Simulation summary

the reaction MoO2I2* → MoOI2* + O* on Mo/Si-terminated tetragonal MoSi2(110) by rev-vdW-DF2 (remark: this method missed its lab check; it probably has a faster way to split; no saddle, as the path falls straight to the products) -> ΔE_max of the proposed path vs. adsorbed reactant 0.15 eV, peak energy of the proposed reaction pathway with respect to the gaseous reactant -4.32 eV
reaction Co(tmeda)Cl2* → Co(CH3N(CH2)CH2CH2N(CH3)CH3)Cl2* + H* on Si-terminated CoSi2(111) precovered with 8.1 H per nm², 1.49 nm² cell, tmeda: tetramethylethylenediamine by harmonic transition-state theory on optB88-vdW//rev-vdW-DF2 (remark: the same calculation in rev-vdW-DF2 missed its lab check on clean surfaces' barriers; the layer has a lower arrangement that the search missed; the barrier may be far too high, as the path may not begin at the reactant's lowest pose; may be too fast, as any rise to the separated fragments isn't counted) -> log10 of the reactive uptake coefficient at 300 °C, excluding site blocking by the layer -2.3
SnSSe (S-Sn-Se from the bottom) on ZrS2 bilayer sliding from AbC AbC to AbC BcA stacking, stacking notation starts at the bottom, capitals mark anions, common in-plane lattice imposed on the layers by r2SCAN+rVV10 (remark: not checked against measurements) -> cell parameter a 3.706 Å, isotropic in-plane strain imposed on the ZrS2 layer 0.79 %, ε_biax of the SnSSe (S-Sn-Se from the bottom) layer -0.81 %, magnitude of the dipole-induced potential step across an isolated SnSSe layer on this lattice 0.303 V, change in the electrostatic potential rise from the vacuum below to the vacuum above -13.2 mV, switchable 2D sheet polarization (half the size of the change in dipole per area normal to the plane) 0.058 pC/m
aqueous [WO(C4H4O6)(OH)(H2O)], square pyramidal, doublet, ligand bound by 1 alcohol O and 1 carboxyl O, protonated at alcohol O and carboxyl O; ligand, in any protonation state: L-tartrate by ωB97M-V/SMD//B3LYP-D4 with 12 explicit outer waters -> combined IAO charge of all outer-sphere H2O molecules 0.12 e
hafnon (HfSiO4), antisite Si on the Hf sublattice (Si_{Hf}), M_tot = 2 μ_B at q = +2, M_tot = 1 μ_B at q = +1 by HSE06 (remark: the same atoms are lower as another defect) -> charge-state transition level (+1/+2) referenced to the VBM 0.39 eV, charge-state transition level (+1/+2) under the CBM 6.85 eV
SiClOCH3 adsorbed on Si-terminated HfSi(210) (axes b < c < a) by rev-vdW-DF2 -> d(O–Si) in the adsorbate 1.74 Å, d(Si–Cl) in the adsorbate 2.30 Å
reaction Ru(EtCp)2(g) + 5/6 [AlH(CH3)2]3(g) → RuAl(s) + 3/2 AlH2(CH3)(g) + 2 cyclo[C(CHCH3)CHCHCHCH](g) + 7/4 C2H4(g) + 5/2 H2(g) by r2SCAN+rVV10//rev-vdW-DF2 (remark: this method missed its lab check, putting depositions too far uphill) -> reaction energy from total electronic energies 6.17 eV, reaction free energy at 200 °C with each gas at 1 bar 1.37 eV, reaction free energy at 300 °C with each gas at 1 bar 0.54 eV, reaction free energy at 400 °C with each gas at 1 bar -0.30 eV
Ru(0001) (clean), band of the C-H stretch of CH3 bonded to N (the highest in wavenumber of 3 such; 2 modes per cell) at the reacting site after the step SiMe3* → SiMe2* + Me* (earlier: SiMe3(NMe2) dissociates at its bond to NMe2), cell covering 1.0 square nanometres by PBEsol (remark: not checked against measurements; the product may have lower forms) -> IR intensity per cell with the field normal to the surface 39 km/mol
reconstruction of the clean β-phase Si3N4 (0001) face, after HF adsorption (2.7 molecules nm⁻²), simulation cell with a 1.50 nm² cross-section parallel to the surface by r2SCAN+rVV10 (remark: a rebuilt layer, which a real surface needn't reach) -> Q_Bader (mean) of added F bound to 1 Si -0.87 e, r(F-Si), average bond length for added F atoms bonded to 1 Si 1.587 Å
Rh(111) (clean), band of the symmetric Rh-N stretch of N bonded to two C and two Rh (mixed with the motion of the slab's own bonds; one mode per cell) at the reacting site after the step SiMe3(NMe2) → SiMe3* + NMe2*, cell covering 1.0 square nanometres by r2SCAN+rVV10 (remark: the product may have lower forms) -> mean internuclear distance r of the bonds taking part in the stretch 2.085 Å, interatomic force constant along the bond axis, from the Cartesian Hessian 5.9 eV/Å², contrib. of named motion to band 30 %
amorphous 2:3:1 indium-gallium-zinc oxide, O atom (neighbours Zn at 1.98 Å (which has 4 O), In at 2.08 Å (4 O), Ga at 2.20 Å (4 O), In at 2.39 Å (6 O); 1.7 Å from the defect) at an O vacancy with one H 4.0 Å away (charge 0; as H on metal; the missing O was bonded to 2 In and 2 Ga; the metals nearest to the vacant site are In at 1.7 Å, Zn at 1.8 Å, Ga at 2.2 Å, Ga at 3.2 Å and Ga at 3.6 Å) by LAK on r2SCAN geometries (remark: a learned potential made the glass; it may ionize in a larger cell; this form is never the stable one in HSE06) -> integrated s spin density within the atom's PAW sphere 0.006 electrons, p spin population ρp inside the atom's PAW sphere 0.095 electrons
elementary step BH2N(C(CH3)(NCH3))(CH3)* → BHN(C(CH3)(NCH3))(CH3)* + H* on the (111) surface of nickel by harmonic transition-state theory on r2SCAN+rVV10//rev-vdW-DF2 (remark: the same calculation in rev-vdW-DF2 missed its lab check on barriers; a lower, chelated state may have been missed) -> decadic logarithm of the forward rate coefficient in s⁻¹ at 200 °C 10.5, decadic logarithm of the forward rate coefficient in s⁻¹ at 300 °C 11.1, decadic logarithm of the forward rate coefficient in s⁻¹ at 400 °C 11.5
hydroxylated hexagonal La2O3(0001) with 10.0 × 10¹⁴ OH per cm², band of the La-O stretch of O bonded to Hf and three La (the higher in wavenumber of 2 such; one mode per cell) at the reacting site after the step O-H* + O-HfCl3* → (O)2HfCl2* + HCl (earlier: HfCl4 binds at O-H and loses Cl as HCl), cell covering 1.2 square nanometres by r2SCAN+rVV10 (remark: such values missed their lab check in r2SCAN+rVV10; one of several forms of this termination; the product may have lower forms; less sure, as it couples to atoms that were held) -> harm. freq. 420 cm^-1, harmonic frequency with H replaced by D 413 cm^-1
unmodified aluminum (111), ordered monolayer of the phosphonic acid C6H2F5O3P (R-PO(OH)2 → RPO3H* + ½ H2, R = pentafluorophenyl), molecular coverage 3.63 nm⁻², 2 per periodic cell by optB88-vdW on rev-vdW-DF2 geometries (remark: this kind of calculation missed its lab check; such changes were mostly too negative; noisy by about 0.05 eV; a thicker slab binds a little more weakly) -> change in work function after coating (Δφ) -0.16 eV
anatase-phase TiO2 in which 1 Be and 1 W replace Ti atoms in a cell of 16 formula units, space group P1, fully optimized lattice, most stable atomic arrangement found, axes referred to ideal anatase with a ≤ b by PBEsol (remark: the same calculation in PBEsol on the r2SCAN+rVV10 structure missed its lab check) -> ε∞,aa 6.58, relative permittivity at optical frequencies for E ∥ b 6.47, clamped-ion dielectric constant in the c direction 5.99
hydroxylated monoclinic (-111) HfO2 with surface densities of 2.3 × 10¹⁴ cm⁻² terminal OH, 2.3 × 10¹⁴ cm⁻² bridging OH and 2.3 × 10¹⁴ cm⁻² H2O, C atom (in C5H7O2; bonded to 3 H and C; C-C 1.50 Å) of reacted acetylacetone (enol) (split into C5H7O2 (on Hf) and H (on O)), coverage 0.76 × 10¹⁴ cm⁻² by PBEsol ΔSCF on r2SCAN+rVV10 geometries (remark: its lab check passed, but had no case like this; other products may be lower) -> EB(C 1s) (adsorbate-free surface E_vac = 0, calibrated to one experimental line) 290.31 eV